Formula, System, Method, Remark, E_vac − E_CBM [eV]
boron antimonide, "two-dimensional crystal, biaxially strained in plane by +3.6%", revPBE, -, 3.97
lead(II) selenide, two-dimensional crystal, DFT-PBEsol, doubtful, 2.70
InSe, sheet, DFT-PBEsol, -, 3.71
AsBrZr, "two-dimensional crystal, +1.2% in-plane uniaxial strain perpendicular to the shortest lattice vector", DFT-PBEsol, doubtful, 3.58
WMo2S6, "sheet, +2.4% biaxial strain in its plane", HSE06@PBE, -, 4.01
tin(II) selenide, "two-dimensional crystal, biaxially strained in plane by +1%", DFT-PBE, "doubtful: the k-points may have missed a band edge, or a crossing of bands", 3.40
PtSe4Sn, two-dimensional crystal, DFT (r2SCAN), -, 4.72
BrLiO4, two-dimensional crystal, PBE0@PBE, -, 3.63